- rhombohedral NiAgCu3 (R3m): r²SCAN lowest optical phonon frequency at Γ (imaginary shown as negative) 57.94 cm-1
- hexagonal barium fluoride (P-62m): LAK (remark: doubtful: it includes the strain energy of another functional's geometry) energy difference ΔE with respect to the fluorite structure 19.09 meV atom⁻¹
- monoclinic ZnPb2SnTe4 (P2/m): SevenNet-l3i5 (machine-learned potential) GH 13.56 GPa, Young's modulus E in the Hill approximation 36.48 GPa, νH 0.345, longitudinal wave velocity of the polycrystalline aggregate 2.815 km/s, speed of sound (shear waves, polycrystal) 1.369 km/s, elastic-constant Debye temperature TD 144.5 K
- tetragonal Al5P2AsN2 (I-4m2): LDA heat of formation -0.82 eV atom⁻¹
- cubic CaLaAgGa (F-43m): HSE06 lowest optical phonon frequency at Γ (imaginary shown as negative) 71.57 cm-1
- monoclinic Ag3NbS2TeSe (Cm), (001) plane strained biaxially by +1%: r²SCAN strain-induced change in total energy 1.013 meV atom⁻¹, mean biaxial stress (tension positive) 0.534 GPa
- trigonal CdSb2 (P-3m1): PET-MAD-S 1.6 (machine-learned potential) heat of formation 0.04 eV atom⁻¹
- monoclinic K2MgZrS4 (P2/m): PET-MAD-S 1.6 (machine-learned potential) cell volume per atom 23.0 Å^3/atom
- hexagonal ScAlCO (P63mc), uniaxial strain ∥ [1-100]: +0.8%: PBEsol lowest optical phonon frequency at Γ (imaginary shown as negative) 121.5 cm-1, average lattice thermal conductivity at 300 K 23.73 W m⁻¹ K⁻¹, lattice thermal conductivity κ⊥ (normal to c) at 300 K 25.39 W m⁻¹ K⁻¹, phonon thermal conductivity along the c-axis at 300 K 20.41 W m⁻¹ K⁻¹, orientation-averaged phonon thermal conductivity at 300 K for isotopically pure material 23.75 W m⁻¹ K⁻¹
- tetragonal TiCu2Pd (P4/mmm): WC DOS near EF (about ±0.4 eV) 1.307 states/eV per atom, electron spin polarization in an energy window around EF 20.83 %, maximum atom-resolved spin moment 0.629 μB
- monoclinic ZrTaSi2O7 (C2): MS1 (remark: doubtful: it includes the strain energy of another functional's geometry) heat of formation -2.66 eV atom⁻¹
- tetragonal Rb2ZnGeS4 (I-42m): PBEsol static relative permittivity 8.0
- tetragonal MgCuZn2 (I-4m2): PBEsol elastic-constant Debye temperature TD 246.7 K
- cubic MgHfPd2 (Fm-3m): PET-OMat-S (machine-learned potential) cell volume per atom 17.3 Å^3/atom
- rhombohedral ordered Cd0.75Zn0.25Se0.25Te0.75 (R3m): HSE06 lowest optical phonon frequency at Γ (imaginary shown as negative) 26.43 cm-1
- triclinic ordered Si0.5Ge0.5O2 (P1): rigid-ion Morse (force field) (remark: doubtful) cell volume per atom 13.4 Å^3/atom